Sr2CuAuSb2 in P-6m2; r2SCAN+rVV10; ε′(633 nm): 24; ε_2 at 633 nm: 21
Zr4BS3 in Cmmm, orthorhombic; DFT (r2SCAN); ε′(633 nm): -1.9; ε_2 at 633 nm: 15
TiNb5C4 in C2/m, monoclinic; DFT (r2SCAN); ε′(633 nm): 4.8; ε_2 at 633 nm: 22
NiS in P63/m, hexagonal; DFT (r2SCAN); ε′(633 nm): -7.2; ε_2 at 633 nm: 13
CaLa3Ag4 in P4/mmm, tetragonal; DFT (r2SCAN); ε′(633 nm): -2.9; ε_2 at 633 nm: 11
CaRhAu in Imma; DFT (r2SCAN); ε′(633 nm): -6.5; ε_2 at 633 nm: 18
Sc3Mg2Al in P4/mmm, tetragonal; DFT (r2SCAN); ε′(633 nm): -3.8; ε_2 at 633 nm: 19
ZnTi3N2 in P63/mmc; DFT (r2SCAN); ε′(633 nm): -0.22; ε_2 at 633 nm: 19
FeNiRhGa in F-43m, cubic; DFT (r2SCAN); ε′(633 nm): 9.1; ε_2 at 633 nm: 21
Ru4Ir5 in I4/mmm, tetragonal; DFT (r2SCAN); ε′(633 nm): -25; ε_2 at 633 nm: 43
Pt7ZnGe2 in I4/mmm; DFT (r2SCAN); ε′(633 nm): -4.2; ε_2 at 633 nm: 25
MnRhPdAl in I-4m2, tetragonal; DFT (r2SCAN); ε′(633 nm): 0.98; ε_2 at 633 nm: 27